DFT results

Compound, Theory, Remark, Grain boundary energy [J/m²]
the (21-31) twin boundary in hcp Ti, DFT-PBEsol, the same calculation in r2SCAN missed its lab check; may depend on the cell's size; the boundary is a wide layer, 0.621